DFT results

DFT-HSE06 run on bulk Janus 2H-molybdenum sulfoselenide finished: theoretical minimum direct energy gap = 2.00 eV
DFT-HSE06 run on Ca2YAgSe4 (space group No. 65) finished: theoretical minimum direct energy gap = 2.94 eV
DFT-HSE06 run on Pr4Sc3Rh5O18 (space group No. 4) (remark: 4f levels left out) finished: theoretical minimum direct energy gap = 2.54 eV
DFT-HSE06 run on K4CdP2 (space group No. 166) finished: theoretical minimum direct energy gap = 1.62 eV